DFT results

1. Ni3Al (Pm-3m), randomly placed interstitial O atoms, 2.9 per 100 lattice sites, begun with parallel moments, atoms at rest, averaged over directions: r²SCAN + Kubo-Greenwood on PBEsol geometries (remark: not checked against measurements; any ferromagnetism of this host is weak, and may not be real; this functional tends to overestimate metals' moments) residual resistivity of one spin channel alone (spin parallel to the starting moments) 190 μΩ cm, residual resistivity of one spin channel alone (spin antiparallel to the starting moments) 140 μΩ cm